DFT results

Within DFT (PBEsol), WCoCu4 (space group F-43m) is found to have a mass density of 11.67 g/cc, a nearest-neighbor distance averaged over all atoms of 2.451 Å, an a of 6.564 Å and a ⟨d⟩ from the W site to its 16 NNs of 2.752 Å.
Within r2SCAN meta-GGA, Hg4Sn2S3Te3 (space group P3m1) is found to have a mass density of 8.226 g/cc, a nearest-neighbor distance averaged over all atoms of 2.885 Å, an a of 4.171 Å, a c-axis length of 20.35 Å and an average distance from the Hg site to its first coordination shell of 2.902 Å.
SrCaTi4O8 (space group Amm2) was studied in r2SCAN meta-GGA, where its mass density equals 4.816 g/cc, its nearest-neighbor distance averaged over all atoms equals 2.057 Å, its a equals 10.12 Å, its lattice parameter b equals 3.128 Å, its c-axis length equals 9.743 Å and its ⟨d⟩ from the Sr site to its 6 NNs equals 2.474 Å.
Within HSE06 hybrid DFT, ordered W0.5Mo0.5O3 (space group P3m1) (P3m1 chemical order, 67% hetero-pairs) is found to have a mass density of 5.576 g/cc, a nearest-neighbor distance averaged over all atoms of 1.763 Å, an a of 5.389 Å and a c-axis length of 13.35 Å.